{"formula": "diamond cubic Si", "sg": "Fd-3m", "case": "N on Si's site next to interstitial O, charge -1", "xc": "r2SCAN", "remark": "such values missed their lab check; one k-point can split like atoms by about 0.3 eV; the frozen core may make Si's shifts 10 to 20% too large", "defect-induced change in the 2p binding energy of one silicon atom 1.0 Å from the center of the defect (initial-state model, relative to the perfect crystal) [eV]": 0.72, "defect-induced change in the 2p binding energy of one silicon atom 2.2 Å from the center of the defect (initial-state model, relative to the perfect crystal) [eV]": 0.69, "initial-state Si 2p core-level binding energy shift relative to the defect-free crystal for an atom 3.0 Å from the defect center (4th highest value among 4 inequivalent site types at that distance) [eV]": -1.13, "initial-state Si 2p core-level binding energy shift relative to pristine bulk for an atom 3.0 Å from the defect center (3rd highest value among 4 inequivalent site types at that distance) [eV]": -0.48, "Si 2p BE(defective) − BE(pristine), initial state only, single atom, 2nd highest value of 4 kinds of site at 3.0 Å from the defect centre [eV]": 0.21, "initial-state ΔEB(Si 2p), defective minus perfect crystal, for a single atom 3.0 Å from the defect centre (highest signed value of 4 site types there) [eV]": 0.44}
{"formula": "4H-SiC", "sg": "P63mc", "case": "N on C's site next to interstitial O, 4H polytype, charge -1, on the C site with 4 Si at 1.89 Å", "xc": "r2SCAN", "remark": "such values missed their lab check; the frozen core may make Si's shifts 10 to 20% too large", "initial-state Si 2p BE shift vs. the perfect crystal (avg. of 2 atoms, 1.5 Å from defect center) [eV]": 0.03, "defect-induced change in the 2p binding energy of one silicon atom 2.5 Å from the center of the defect (initial-state model, relative to the perfect crystal) [eV]": 0.01, "defect-induced change in the 2p binding energy of one silicon atom 2.6 Å from the center of the defect (initial-state model, relative to the perfect crystal) [eV]": -0.08, "defect-induced change in the 2p binding energy of one silicon atom 2.7 Å from the center of the defect (initial-state model, relative to the perfect crystal) [eV]": -0.47, "defect-induced change in the 2p binding energy of one silicon atom 2.8 Å from the center of the defect (initial-state model, relative to the perfect crystal) [eV]": -0.29, "initial-state Si 2p BE shift vs. the perfect crystal (avg. of 2 atoms, 3.7 Å from defect center) [eV]": -0.35}
{"formula": "beta-Si3N4", "sg": "P63/m", "case": "rhodium dopant on a silicon site (RhSi), charge state +1", "xc": "r2SCAN", "remark": "such values missed their lab check; the frozen core may make Si's shifts 10 to 20% too large", "defect-induced change in the 2p binding energy of one silicon atom 2.9 Å from the center of the defect (initial-state model, relative to the perfect crystal) [eV]": 0.74, "initial-state Si 2p BE shift vs. the perfect crystal (avg. of 2 atoms, 3.0 Å from defect center) [eV]": 0.37, "initial-state Si 2p core-level binding energy shift relative to the pristine crystal, averaged over 2 atoms at 3.1 Å from the defect center (lower value of 2 inequivalent site types at that distance) [eV]": 0.40, "initial-state ΔEB(Si 2p) w.r.t. perfect crystal (one atom at r = 3.1 Å from defect center, higher-valued of 2 site types at this r) [eV]": 0.64, "initial-state Si 2p BE shift vs. the perfect crystal (avg. of 2 atoms, 3.2 Å from defect center) [eV]": 0.43}
{"formula": "low quartz (SiO2)", "case": "lithium at an interstitial site paired with a carbon dopant on a silicon site (Li_i–C_Si), charge state +1", "xc": "r2SCAN", "remark": "such values missed their lab check", "mean Si 2p BE shift vs. defect-free bulk in the initial-state approximation (2 atoms 3.6 Å from the defect centre, higher-valued of 2 groups at this distance) [eV]": 1.08, "defect-induced change in the 2p binding energy of one silicon atom 3.9 Å from the center of the defect (initial-state model, relative to the perfect crystal) [eV]": 1.17}